When cubic K2Sn2O3 is calculated with r²SCAN, the B_0 is 27 GPa. We ran r²SCAN on Hf3V8Mo (P3m1) and found that its B_0 is 170 GPa. When SrAl4Te7 (Pmn2_1) is calculated with r²SCAN+rVV10, the B_0 is 18 GPa. We ran r²SCAN on Sr5AuZn2 (I4/mcm) and found that its B_0 is 25 GPa. When C22H34Co2N2O20 (P-1) is calculated with r²SCAN+rVV10, the B_0 is 30 GPa. We ran r²SCAN on HfMnFe (Imma) and found that its B_0 is 129 GPa. We ran r²SCAN on ZrTi2As (Cmcm) and found that its B_0 is 137 GPa. When TaAu4 (I4/mmm) is calculated with r²SCAN, the B_0 is 169 GPa.